First-principles data

## Sb2Se2S (R3m), electrons
r2SCAN with spin–orbit coupling results
remark: The undoped crystal's own electrons and holes change the coefficient by 10 μV/K or more up to 10¹⁸ per cm³ at 600 K and up to 10¹⁹ at 900 K, and the second set's often at heavier doping and lower temperature too. Those values hang on the gap, and on giving electrons and holes the same relaxation time. r2SCAN usually makes a gap too narrow. HSE06 gives these bands a gap of 0.55 eV
Seebeck coefficient at 900 K (doping 1e+18 per cm³): -29 μV/K
Seebeck coefficient at 900 K (doping 1e+19 per cm³): -201 μV/K
Seebeck coefficient at 900 K (doping 1e+20 per cm³): -173 μV/K
Seebeck coefficient at 900 K (doping 1e+21 per cm³): -112 μV/K

## Al2BiSb (I-42d, No. 122), p-type conduction
r2SCAN with spin–orbit coupling results
remark: The undoped crystal's own electrons and holes change the coefficient by 10 μV/K or more up to 10¹⁸ per cm³ at 900 K, and the second set's often at heavier doping and lower temperature too. Those values hang on the gap, and on giving electrons and holes the same relaxation time. r2SCAN usually makes a gap too narrow. HSE06 gives these bands a gap of 0.86 eV
Seebeck coefficient at 900 K (doping 1e+18 per cm³): 334 μV/K
Seebeck coefficient at 900 K (doping 1e+19 per cm³): 365 μV/K
Seebeck coefficient at 900 K (doping 1e+20 per cm³): 185 μV/K
Seebeck coefficient at 900 K (doping 1e+21 per cm³): 68 μV/K

## KBrF6 (R-3m, No. 166), p-type conduction
r2SCAN with spin–orbit coupling results
Seebeck coefficient at 900 K (doping 1e+18 per cm³): 820 μV/K
Seebeck coefficient at 900 K (doping 1e+19 per cm³): 622 μV/K
Seebeck coefficient at 900 K (doping 1e+20 per cm³): 423 μV/K
Seebeck coefficient at 900 K (doping 1e+21 per cm³): 225 μV/K

## Ba3(PSe4)(PO4) (P-1, No. 2), p-type conduction
r2SCAN with spin–orbit coupling results
Seebeck coefficient at 900 K (doping 1e+18 per cm³): 628 μV/K
Seebeck coefficient at 900 K (doping 1e+19 per cm³): 430 μV/K
Seebeck coefficient at 900 K (doping 1e+20 per cm³): 235 μV/K
Seebeck coefficient at 900 K (doping 1e+21 per cm³): 75 μV/K

## NO3Br (P212121), electrons
HSE06 with spin–orbit coupling results
Seebeck coefficient at 900 K (doping 1e+18 per cm³): -782 μV/K
Seebeck coefficient at 900 K (doping 1e+19 per cm³): -584 μV/K
Seebeck coefficient at 900 K (doping 1e+20 per cm³): -386 μV/K
Seebeck coefficient at 900 K (doping 1e+21 per cm³): -193 μV/K

## Mg3Cu2Zn2P4 (P-3m1, No. 164), electron carriers
r2SCAN with spin–orbit coupling results
remark: The undoped crystal's own electrons and holes change the coefficient by 10 μV/K or more up to 10²⁰ per cm³ at 300 K, up to 10²⁰ at 600 K and up to 10²⁰ at 900 K, and the second set's often at heavier doping and lower temperature too. Those values hang on the overlap, and on giving electrons and holes the same relaxation time. r2SCAN can close a real gap. HSE06 gives these bands a gap of 0.13 eV
Seebeck coefficient at 900 K (doping 1e+18 per cm³): -15 μV/K
Seebeck coefficient at 900 K (doping 1e+19 per cm³): -18 μV/K
Seebeck coefficient at 900 K (doping 1e+20 per cm³): -43 μV/K
Seebeck coefficient at 900 K (doping 1e+21 per cm³): -76 μV/K

## C4H5ON2I (P-1, No. 2), electron carriers
HSE06 with spin–orbit coupling results
Seebeck coefficient at 900 K (doping 1e+18 per cm³): -758 μV/K
Seebeck coefficient at 900 K (doping 1e+19 per cm³): -559 μV/K
Seebeck coefficient at 900 K (doping 1e+20 per cm³): -361 μV/K
Seebeck coefficient at 900 K (doping 1e+21 per cm³): -164 μV/K

## La2ScRhO6 (P21/c), electrons
r2SCAN with spin–orbit coupling results
Seebeck coefficient at 900 K (doping 1e+18 per cm³): -788 μV/K
Seebeck coefficient at 900 K (doping 1e+19 per cm³): -589 μV/K
Seebeck coefficient at 900 K (doping 1e+20 per cm³): -391 μV/K
Seebeck coefficient at 900 K (doping 1e+21 per cm³): -197 μV/K